Compound, Space group, System, Method, Remark, Lowest optical phonon at the zone centre (negative if imaginary) [cm⁻¹]
zinc-blende CdS, F-43m, +2% uniaxial strain along [001], PBE+D3(BJ), -, 230.6
CSi₃, P-4m2, at 6 GPa, Tersoff (force field), -, 331.2
InAsAl₂N₄, P-42m, -, SevenNet-0 (machine-learned potential), -, 116.6
Y₂GeSiO₇, Cm, -, SevenNet-0+D3(BJ) (machine-learned potential), -, 86.18
Ti₂Si₃C₅, P3m1, -, DFT (PBEsol), -, 86.98
Sn₂Pb₃Si₃, Pm, -, PET-OMat-S (machine-learned potential), doubtful: it relaxed to a cell whose proportions differ from the given one's by over 8%, 15.52
GaI₃, -, 2D slab, DFT (PBE), -, 40.62
AuInAs₂, P4/mmm, -, DFT (PBE), -, -76.30